Calculated properties

Compound	Space group	System	Functional	Result	observed
Nb<sub>6</sub>MoPd	I4/mmm	-1.5% biaxial strain in the (110) plane, other dimensions held	MACE-MPA-0 (machine-learned potential)	strain-induced change in total energy 12.11 meV atom⁻¹; ⟨σ<sub>∥</sub>⟩ (tension positive) -7.758 GPa	-
hafnium zirconate (HfZrO<sub>4</sub>)	P-4m2	-1.2% biaxial strain in the (001) plane	GGA-PBEsol	lowest zone-centre optic mode frequency (negative when imaginary) 117.4 cm^-1; mean electronic dielectric constant ε<sub>∞</sub> 5.357; static refractive index n(0) averaged over directions 2.315; double refraction (n<sub>e</sub> − n<sub>o</sub>) -0.086	-
Ni3Tl2Se2	R-3m	-	r²SCAN	spectral reflectance at 589 nm 42.74 %; refractive index n (λ = 589 nm) 3.123; extinction coefficient κ (λ = 589 nm) 2.195; refractive index n (λ = 193 nm) 1.572; extinction coefficient κ (λ = 193 nm) 2.229	-
cubic gallium mononitride	-	+1.6% uniaxial strain along [110]	GGA-PBEsol	electron band mass 0.15 mₑ	unstrained GaN (zincblende, F-43m): electron mass = 0.15 m_e